DFT results

r²SCAN predicts that GaPt<sub>12</sub>Y<sub>3</sub> (P4/mmm, tetragonal) has a ρλ along the worst axis of 29.0 ×10⁻¹⁶ Ω m². r2SCAN+rVV10 predicts that Ta<sub>2</sub>ScS<sub>6</sub> (C2/m, monoclinic) has a ρλ along the worst axis of 213 ×10⁻¹⁶ Ω m². r²SCAN gives AlAu<sub>2</sub>Ca (Pnma, orthorhombic) a ρλ along the worst axis of 33.7 ×10⁻¹⁶ Ω m². r²SCAN gives Nb<sub>6</sub>Ta<sub>5</sub>Sb (Immm, orthorhombic) a ρλ along the worst axis of 13.7 ×10⁻¹⁶ Ω m². r²SCAN gives Hf4AlSnC2 (#187) a ρλ along the worst axis of 27.9 ×10⁻¹⁶ Ω m². r²SCAN predicts that Ru<sub>5</sub>Ta<sub>2</sub>B<sub>2</sub>P (P4/mbm, tetragonal) has a ρλ along the worst axis of 53.0 ×10⁻¹⁶ Ω m². r²SCAN predicts that Ni5Pd7 (C2/m) has a ρλ along the worst axis of 12.5 ×10⁻¹⁶ Ω m² and a spin polarization of the current of 48 %. r2SCAN+rVV10 predicts that Bi<sub>2</sub>SbTe (R-3m, rhombohedral) has a ρλ along the worst axis of 8.63 ×10⁻¹⁶ Ω m². r²SCAN gives Ga<sub>8</sub>La<sub>3</sub> (Immm, orthorhombic) a ρλ along the worst axis of 41.7 ×10⁻¹⁶ Ω m². r2SCAN+rVV10 gives PdNi<sub>3</sub>Te<sub>8</sub> (C2/m, monoclinic) a ρλ along the worst axis of 19.2 ×10⁻¹⁶ Ω m². r²SCAN predicts that V<sub>4</sub>CP<sub>2</sub>N (P-3m1, trigonal) has a ρλ along the worst axis of 12.6 ×10⁻¹⁶ Ω m². r²SCAN gives Al<sub>4</sub>IrYSi<sub>2</sub> (P4/mmm, tetragonal) a ρλ along the worst axis of 29.1 ×10⁻¹⁶ Ω m².